Calculated properties

formula; symmetry; case; functional; remark; Ba-site bond length averaged over the 3 nearest neighbours [Å]
Ba2ZnO2Br2; C2/m, #12; -; r2SCAN meta-GGA; -; 2.606
Ba2ZnO2I2; C2/m, #12; in the unit cell of Sr2ZnO2I2; r2SCAN meta-GGA; doubtful: two programs disagree under PBEsol; 2.561